* α-NaAlO2 (R-3m): HSE06 calculated electronic band gap 6.9 eV
* Mg2AuGaSe4 (I-42m, No. 121): HSE06 mean atomic volume 25 Å3/atom
* In2GeBr2I2 (C2/m, No. 12): r²SCAN (remark: doubtful: it relaxed to a cell whose proportions differ from the given one's by over 8%) v_t (polycrystal) 1.079 km s⁻¹, θ_D^el 110.4 K
* La3AlO (Pm-3m, No. 221), under +3.38% shear between [110] and [001]: PBEsol+D3(BJ) density of states within about 0.2 eV of the Fermi energy 0.612 states/eV per atom, strain-induced change in total energy 2.854 meV per atom, tangential stress 1.202 GPa
* NaLiClI (Cc, No. 9): PET-OMat-S (machine-learned potential) ΔE_mix vs. I-42d Li2ClI and I-42d Na2ClI -2.953 meV per atom
* In2OTe2 (I41md, No. 109): r²SCAN (remark: doubtful) direction-averaged hole mass m_h (harmonic mean) 0.256 m0
* In3Ga2P3Sb2 (R3m, No. 160): GGA-PBEsol lowest q = 0 optical phonon frequency ν_opt (minus sign if imaginary) 24.70 cm⁻¹
* CsNaZrF6 (P312, No. 149): GGA-PBEsol (remark: doubtful) effective mass of electrons 0.76 m0